## amorphous SiO2 with 2.1 OSiMe3 and 2.1 OH per nm², etch step (*O)3Si(OSi(CH3)3) + HF(g) + NH3(g) → (*O)2SiF(OSi(CH3)3) + *OH + NH3(g) (HF breaking the Si-O back bond, with NH3 as the proton's relay), at the Si that starts bonded to O at 1.59, O at 1.61, O at 1.65 and O at 1.65 Å, whose 1.61 Å bond breaks, 1.45 nm² cell
HSE06-D3(BJ)//r²SCAN+rVV10 with a ωB97M-V cluster correction results
remark: not checked against measurements; a better way to the gas may need less; one patch of a glass that a learned potential made; one site of one small amorphous model
desorption energy of the gas-phase product: 0.60 eV

## hydroxylated m-ZrO2(-111) with 4.5 bridging OH per nm², reaction O-H* + Zr(NEt2)4 → O-Zr(NEt2)3* + HNEt2 (first ligand exchange), A_cell = 1.33 nm²
rev-vdW-DF2//r²SCAN+rVV10 results
remark: not checked against measurements; includes a rearrangement after desorption
desorption energy of the gas-phase product: -0.07 eV

## fully OH-capped Si(111) (1:1 ratio of OH to top-layer Si), etch step (*Si)3Si(OH) + HF(g) + HF(g) → (*Si)2SiF(OH) + *SiH + HF(g) (HF breaking the Si-Si back bond, with a second HF as the proton's relay), A_cell = 1.15 nm²
HSE06-D3(BJ)//r²SCAN+rVV10 results
remark: not checked against measurements; a better way to the gas may need less
desorption energy of the gas-phase product: 0.44 eV